rhombohedral BiGaO<sub>3</sub> in R3c; DFT-LDA; V/N: 11.7 Å3/atom
ScSbSeTe<sub>2</sub>, two-dimensional crystal; DFT-LDA; computed lowest direct bandgap: 1.149 eV
In3GaSb4 in P-43m; DFT-LDA (remark: doubtful); theoretical Vickers hardness (H<sub>v</sub>, empirical model): 2.729 GPa; longitudinal acoustic velocity (polycrystalline average): 3.535 km/s; isotropic aggregate V<sub>S</sub>: 1.763 km/s; Debye temperature from elastic constants: 185.2 K
trigonal MgCdZn<sub>2</sub>S<sub>4</sub> in P3m1, +1% biaxial strain in the (0001) plane; DFT (PBEsol) (remark: without LO-TO splitting); highest-frequency Γ mode without LO–TO splitting: 374 cm-1
monoclinic GaInB<sub>2</sub>N<sub>4</sub> in Cm; DFT (PBEsol); V/N: 9.3 Å3/atom
Ca3AsPO8 in R3m; DFT (PBEsol); theoretical density: 3.768 g/cm3; ⟨d<sub>NN</sub>⟩: 1.779 Å; unit cell dimension a: 5.372 Å; length of lattice vector c: 18.73 Å; average As-site bond length (4 nearest neighbors): 1.699 Å
tetragonal Ca<sub>2</sub>ScVO<sub>6</sub> in I4/m, +2% biaxial strain in the (001) plane; HSE06 hybrid DFT; computed band gap: 2.83 eV
tetragonal TiCoCuAl in P4mm; PET-OMat-S (machine-learned potential); elastic tensor component C<sub>44</sub>: 85.26 GPa; ν (Hill average): 0.315; longitudinal acoustic velocity (polycrystalline average): 5.864 km/s; isotropic aggregate V<sub>S</sub>: 3.048 km/s; Debye temperature from elastic constants: 430.4 K
B1 vanadium(IV) carbide; DFT (PBE); theoretical density: 5.829 g/cm3; ⟨d<sub>NN</sub>⟩: 2.078 Å; unit cell dimension a: 4.155 Å; average V-site bond length (6 nearest neighbors): 2.078 Å [observed: density = 5.77 g/cm³ (face-centred cubic), a = 4.18 Å (NaCl type)]
cubic tungsten triselenide (WSe<sub>3</sub>) in Pm-3m; r2SCAN meta-GGA; density of states N(E) averaged over approximately E<sub>F</sub> ± 0.2 eV: 0.654 states/eV per atom
monoclinic Ge<sub>4</sub>HfSnO<sub>8</sub> in P2/m; DFT (PBEsol); unit cell dimension a: 7.036 Å; b-axis length: 3.128 Å; length of lattice vector c: 9.065 Å; theoretical density: 5.957 g/cm3; ⟨d<sub>NN</sub>⟩: 1.997 Å; conventional unit cell angle β: 90.09 °
orthorhombic TiTaW<sub>2</sub>Co<sub>12</sub> in Amm2; DFT (PBEsol); longest Ti–neighbour distance in the first coordination sphere: 2.526 Å
rhombohedral graphite (carbon), +1.5% biaxial strain in the (0001) plane; DFT-LDA; lowest zone-centre optic mode frequency (negative when imaginary): 881.6 cm-1
hexagonal InGaN<sub>2</sub> in P6<sub>3</sub>mc, at 8 GPa; rSCAN; harmonic average of the effective mass of holes over crystal directions: 0.737 m₀
MgB2H8 in P42nm, +1% biaxial strain in the (100) plane, other dimensions held; r2SCAN+D4; harmonic average of the effective mass of holes over crystal directions: 1.911 m₀; strain energy per atom: 0.102 meV/atom; mean in-plane stress σ<sub>∥</sub> (positive = tensile): 0.661 GPa
Ag2AuBi in F-43m; PET-OMat-S (machine-learned potential); enthalpy of formation: 0.09 eV per atom
GeTe in P-6m2; SCAN (remark: doubtful: it includes the strain energy of another functional's geometry); enthalpy of formation: 0.15 eV per atom [observed: GeTe (R3m): formation enthalpy = -33.4 kJ/mol (298 K)]
hexagonal WSn<sub>2</sub> in P6<sub>4</sub>22; DFT (PBE); V/N: 19.9 Å3/atom
rhombohedral Sn<sub>3</sub>SiO<sub>8</sub> in R-3, +1% uniaxial strain along [11-20]; vdW-DF-cx; strain energy per atom: 0.975 meV/atom; uniaxial tensile stress (negative in compression): 2.961 GPa
In2GaAlSb4 in P3m1, -2.4% biaxial strain in the (0001) plane; DFT (PBEsol); V/N: 30.6 Å3/atom
Pb6SeS5 in C2/m, -0.75% biaxial strain in the (010) plane; DFT (PBE); longest S–neighbour distance in the first coordination sphere: 3.031 Å; strain perpendicular to the (010) plane: 0.566 %
CdIn2Se4 in P-42m, -2.4% uniaxial strain along [100]; DFT (PBEsol) (remark: doubtful); ⟨ε<sub>∞</sub>⟩: 8.164; mean long-wavelength refractive index: 2.857
rhombohedral Mg<sub>2</sub>SSe in R-3m, +2.4% biaxial strain in the (11-20) plane, other dimensions held; PBEsol+D3(BJ); harmonic average of the effective mass of holes over crystal directions: 0.388 m₀; strain energy per atom: 11.41 meV/atom; mean in-plane stress σ<sub>∥</sub> (positive = tensile): 3.926 GPa
trigonal Ge<sub>2</sub>Si<sub>3</sub>C<sub>3</sub>Sn<sub>2</sub> in P3m1; rev-vdW-DF2; V/N: 16.4 Å3/atom